Calculated properties

Crystal, Symmetry, System, Theory, Result, experimental value
EuNi9In2 intermetallic, "P4/mbm, No. 127", -, PBE+U, largest spin moment on one atom 6.680 μB, -
strontium titanium chromium oxide Sr3Ti2CrO9, "Cmmm, No. 65", -, PBE+U, largest spin moment on one atom 2.340 μB, -
manganese selenide MnSe, "I-4m2, No. 119", "(110) biaxial strain, ε = +2%", PBE, "largest spin moment on one atom 4.030 μB; energy relative to the unstrained cell 2.241 meV/atom; mean in-plane stress, positive in tension 0.770 GPa", -
rutile-type NiF2, -, "(001) biaxial strain, ε = -0.8%", PBE, largest spin moment on one atom 1.639 μB, "unstrained NiF2 (tetragonal, P42/mnm): ordered moment = 2 μB (for Ni, 23 K)"